Computed values

Al4CuIr (I422)
functional: GGA-PBE
theoretical band gap: 0.00 eV

zinc blende cadmium selenide (F-43m)
functional: LDA
shear modulus (Hill average): 16.52 GPa
Young's modulus (Hill average): 45.27 GPa
elastic constant C11: 70.93 GPa
elastic constant C12: 51.87 GPa
elastic constant C44: 23.87 GPa
highest zone-centre vibration of the computed cell: 192.4 cm⁻¹
experiment: CdSe (F-43m): Young's modulus = 53 GPa (film, on GaSb (211)B substrate, nanoindentation); CdSe (P63mc): shear modulus = 15.3 GPa